formula, space group, theory, result
Zr₆CoCu, I4/mmm, r²SCAN, unscreened plasma energy of free electrons 3.60 eV; least unscreened plasma energy over polarisations 2.98 eV; lowest plasmon 16.39 eV; plasmonic quality −ε1/ε2 at 633 nm 0.31; sunlight absorbed by an opaque piece 36 %; daylight through a 10 nm film 23 %
CoIr, R-3m, r²SCAN, colour CIELAB (L*) 88; colour CIELAB (a*) 0.00; colour CIELAB (b*) 5; colour CIELAB (C*) 5
Sr₂PtSn₆, P-3m1, r²SCAN, energy of formation -0.50 eV per atom
Ba₂Mg₃Pt₂, C2/m, r²SCAN, elastic constant (C46) 1.7 GPa
C₁₁H₁₆ClNO₂, P-1, r2SCAN+rVV10, electron mass (at 10° from b) 20 m_e; electron mass (at 14° from [1−11]) 43 m_e
Rb2AuH3, C2/c, r2SCAN shifted to the HSE06 gap, calculated onset above band gap 0.16 eV; onset of direct absorption at 10 per μm 3.04 eV; direct absorption at 589 nm 1.3 per μm; efficiency of an ideal solar cell 0.5 μm thick by direct absorption 20.6 %
Au₂GaAl₆, Immm, r²SCAN, colour CIELAB (L*) 74; colour CIELAB (a*) -2; colour CIELAB (b*) -12; colour CIELAB (C*) 12
La₂PtGa, P2₁/m, r²SCAN, interband ε2 (0.5 eV) 77; interband ε2 (0.75 eV) 52; interband ε2 (1 eV) 37; interband ε2 (1.25 eV) 29; interband ε2 (1.5 eV) 23; interband ε2 (2 eV) 11